{"compound": "Ba2Ga3Al4Ge", "space_group": "P-4m2", "system": "+1.5% (001) biaxial strain", "method": "hybrid DFT (HSE06)", "calculated energy band gap [eV]": 0.00}
{"compound": "Hf2VMoN2", "space_group": "Amm2", "method": "r2SCAN+rVV10", "electronic density of states near the Fermi level (within about 0.2 eV) [states/eV per atom]": 0.643}
{"compound": "EuPdGe3", "space_group": "I4mm", "method": "LDA (VWN)", "largest local spin magnetic moment μ_spin [μB]": 6.685}
{"compound": "ZnSiP2 (zinc silicon diphosphide)", "space_group": "Pna2_1", "system": "+0.75% [100] uniaxial strain", "method": "DFT (r2SCAN)", "median optical transition energy [eV]": 4.827, "strain energy per atom [meV/atom]": 0.495, "σ_uniaxial (tensile > 0) [GPa]": 1.171}
{"compound": "purple plague (AuAl2)", "space_group": "Fm-3m", "system": "+3% shear strain between [001] and [110]", "method": "AM05", "electronic density of states near the Fermi level (within about 0.2 eV) [states/eV per atom]": 0.302, "average vF [10⁵ m/s]": 10.78}
{"compound": "IrAsTe", "space_group": "Pca21", "method": "hybrid DFT (HSE06)", "lattice parameter a [Å]": 6.166, "unit cell dimension b [Å]": 6.174, "unit-cell edge length c [Å]": 6.166, "density [g/cm³]": 11.17, "avg. NN distance rNN [Å]": 2.522, "d_min(Te–first shell) [Å]": 2.596, "experiment": "IrAsTe (pyrite type, Pa-3): density = 11.19 g/cm³ (298 K, X-ray density)"}
{"compound": "IrCo2PdSi4", "space_group": "Pmmm", "method": "DFT (PBEsol)", "electronic density of states near the Fermi level (within about 0.2 eV) [states/eV per atom]": 0.529}
{"compound": "Cs2K4I5Br", "space_group": "Amm2", "system": "applied [001]–[010] shear of +5.4%", "method": "hybrid DFT (HSE06)", "CBM effective mass [m0]": 0.37}
{"compound": "Lu2Pt3Pd3", "space_group": "Pmmm", "method": "SevenNet-l3i5 (machine-learned potential)", "mean atomic volume [Å3/atom]": 16.9}
{"compound": "Mn2CoPt", "space_group": "P4/mmm", "method": "DFT (PBEsol)", "electronic density of states near the Fermi level (within about 0.2 eV) [states/eV per atom]": 0.598, "spin polarization near EF [%]": 62.01, "largest local spin magnetic moment μ_spin [μB]": 3.339}
{"compound": "ordered Zr0.25Hf0.75Se2", "space_group": "R-3m", "method": "rev-vdW-DF2", "formation energy per atom [eV atom⁻¹]": -1.34}
{"compound": "Cs4ZnCdSb2H2", "space_group": "Pm", "system": "+0.5% [001] uniaxial strain", "method": "DFT (r2SCAN)", "remark": "doubtful", "hole effective mass mh* harmonically averaged over directions [m0]": 0.406}
{"compound": "Sr2PtLi", "space_group": "R3m", "system": "on the lattice of Sr2PtZn", "method": "r2SCAN+SOC", "remark": "doubtful", "average vF [10⁵ m/s]": 4.338}
{"compound": "Sc3BiN", "space_group": "Pm-3m", "method": "DFT (r2SCAN)", "density [g/cm³]": 6.575, "avg. NN distance rNN [Å]": 2.430, "lattice parameter a [Å]": 4.488, "average nearest-neighbor distance at the 12-coordinate Bi site [Å]": 3.173}
{"compound": "Au6In5", "space_group": "C2/m", "system": "-4.5% [100] uniaxial strain, lateral dimensions fixed", "method": "DFT (PBEsol)", "calculated energy band gap [eV]": 0.00}
{"compound": "K2CdCl4", "space_group": "C2/m", "method": "PBEsol+D3(BJ)", "CBM effective mass [m0]": 0.42}